GGA-PBEsol run on calcium niobium oxide (CaNbO3) in No. 62, (121) face finished: work function Φ = 2.91 eV
r²SCAN run on cobalt zinc antimonide (CoZnSb2) in No. 164, (01-12) face, spin-paired calculation finished: work function Φ = 4.65 eV
GGA-PBEsol run on vanadium silicide (V5Si3) in No. 140, (321) face finished: work function Φ = 4.31 eV
r²SCAN run on Hf6CN2 in C2/m, (100) surface finished: work function Φ = 3.48 eV
r²SCAN+rVV10 run on magnesium rhodium germanide (MgRh2Ge) in No. 225, (331) face finished: work function Φ = 4.21 eV
r²SCAN+rVV10 run on (101)-oriented tetragonal Mo2N surface finished: work function Φ = 3.95 eV [experimental value: Mo2N (phase not stated): work function = 5.33 eV]
r²SCAN run on lanthanum aluminum silicide (La2Al3Si) in No. 25, (110) face finished: work function Φ = 3.62 eV
r²SCAN run on hafnium nickel germanide (Hf3NiGe3) in No. 12, (113) face, spin-paired calculation finished: work function Φ = 4.45 eV
r²SCAN run on (001)-oriented intermetallic Hf2Au surface in No. 139 finished: work function Φ = 4.51 eV
r²SCAN+rVV10 run on calcium cobalt silicide (CaCo2Si2) in No. 139, (001) face, spin-paired calculation finished: work function Φ = 2.07 eV
r²SCAN run on (010)-oriented intermetallic Nd3Ru2Ga3 surface in No. 63 finished: work function Φ = 2.59 eV
r²SCAN run on platinum germanide (Pt5Ge) in No. 12, (110) face finished: work function Φ = 5.41 eV
r²SCAN run on rock-salt TiN in Fm-3m, (100) surface finished: work function Φ = 2.74 eV [experimental value: TiN (Fm-3m): work function = 3.75 eV]
r²SCAN run on (11-1)-oriented intermetallic Ca5Au2 surface in No. 15 finished: work function Φ = 2.83 eV
r²SCAN+rVV10 run on gadolinium lead antimonide (Gd4PbSb2) in No. 122, (001) face finished: work function Φ = 3.73 eV
r²SCAN run on ruthenium silicide (Ru3Si) in No. 123, (101) face finished: work function Φ = 4.82 eV